gaseous Ni(CH3N(CH3)NH)(tmeda)Cl, tmeda: tetramethylethylenediamine
functional: ωB97M-V//ωB97X-D3(BJ)
remark: a ground state's spin is unsure
ΔE(triplet → singlet): 4.7 kJ/mol

gaseous Re(SiClF2)Cl4
functional: r2SCAN-D4//ωB97X-D3(BJ)
remark: the singlet is spin-contaminated, so the true gap may be twice this; strong spin-orbit coupling is left out
ΔE(triplet → singlet): 28.6 kJ/mol

gaseous IrO(hfac)(CO), hfac: hexafluoroacetylacetonate
functional: ωB97M-V//ωB97X-D3(BJ)
remark: the singlet is spin-contaminated, so the true gap may be twice this; strong spin-orbit coupling is left out
ΔE(triplet → singlet): 29.8 kJ/mol

gaseous RhO(hfac)(CO)2, hfac: hexafluoroacetylacetonate
functional: PBE0-D3(BJ)//ωB97X-D3(BJ)
remark: a species has a lower, rearranged form
ΔE(triplet → singlet): 17.0 kJ/mol

gaseous Mo(CH3)2Cl2
functional: r2SCAN-D4//ωB97X-D3(BJ)
remark: the singlet is spin-contaminated, so the true gap may be twice this
ΔE(triplet → singlet): 47.3 kJ/mol